Simulation summary

m-HfO2, Ca-vacancy pair (Ca_Hf–V_O), charge -1, spin 1/2, on the O site with 3 Hf at a mean 2.08 Å, about C1 symmetry, nucleus: Hf with 7 O at 2.04 to 2.25 Å, 3.38 Å from the atom with the most spin; HSE06 (remark: hardly checked against measurements for such a metal; the orbital term is left out, and may be large; the isotropic part lacks core polarization); isotropic ¹⁷⁷Hf hyperfine coupling a: 17.9 MHz; axial ¹⁷⁷Hf hyperfine coupling b (A∥ = a + 2b): 0.47 MHz